r²SCAN+rVV10 gives a rearranged OH-bearing amorphous InGaZnO4 surface at an adsorbed HCl coverage of 3.4 nm⁻² (1.16 nm² surface cell) (remark: a rebuilt layer, which a real surface needn't reach; one patch of a glass that a learned potential made) an average Bader charge, before surface modification, on surface Zn atoms that receive 1 added Cl of 1.33 e, a mean net atomic charge (Bader) after modification, surface Zn with 1 added Cl neighbours of 1.31 e, a mean Zn–O back-bond length before modification, for back bonds that stay intact, surface Zn bonded to 1 of the added Cl of 1.946 Å and a mean bond distance from surface Zn carrying 1 added Cl to its back-bonded O neighbors, intact bonds, after modification of 1.988 Å.